Task: estimate the harmonic transition-state theory on RPBE//rev-vdW-DF2 result for the dissociation of adsorbed SiCl<sub>3</sub>F into adsorbed SiCl<sub>2</sub>F and adsorbed Cl on the Si-terminated (021) surface of C49-TiSi<sub>2</sub> (indexed with a < c < b) (remark: the saddle is mainly another motion than the bond's breaking; the reactant is unbound in this method, so this means little).
Answer: log₁₀ of the forward rate constant k<sub>f</sub> (s⁻¹) at 200 °C 2.9, log₁₀ of the forward rate constant k<sub>f</sub> (s⁻¹) at 300 °C 4.5 and log₁₀ of the forward rate constant k<sub>f</sub> (s⁻¹) at 400 °C 5.7

Q: What does r²SCAN with HSE06 band edges give for a Ga atom occupying a Li lattice site (GaLi) in rhombohedral LN (space group R3c) (remark: a further charge may be stable)?
A: The maximum stable charge state, q<sub>max</sub> is 2 e and the lowest value of q among the stable charge states is 1 e.

Task: estimate the LAK + Boltzmann transport with a constant mean free path result for sudburyite (palladium monoantimonide) (space group P6<sub>3</sub>/mmc) (r²SCAN geometry) (remark: the same calculation in r2SCAN missed its lab check).
Answer: single-band carrier concentration at 295 K from the absolute value of the mean R<sub>H</sub> 7.46 ×10²² cm⁻³ and Hall mobility per nm of mean free path at 295 K 0.799 cm2/V·s

Q: What does PBEsol ΔSCF on r²SCAN+rVV10 geometries give for a Cl atom (bonded to 2 Hf of the surface) of reacted Si2Cl6 (split into Cl4Si2 (on Hf and O) and 2 × Cl (on Hf)) on pristine (-111) facet of m-HfO<sub>2</sub> (adsorption density 0.76 nm⁻²) (remark: its lab check passed, but had no case like this; other products may be lower)?
A: The Cl 2p3/2 core ionization energy (relative to the vacuum level of the surface with no adsorbate, calibrated using one experimental peak) is 203.52 eV.